First-principles data

With r²SCAN, we obtain for orthorhombic V₄Pd (Fmmm, no. 69) (P = 12 GPa) a longest V–X distance (X = first-shell neighbor) of 3.037 Å and a volumetric strain of -5.246 %.

Calculations on orthorhombic VFeRhPt (Pmmm, no. 47) (P = 12 GPa) with PBEsol (remark: doubtful) yield a longest V–X distance (X = first-shell neighbor) of 2.627 Å and a volumetric strain of -4.439 %.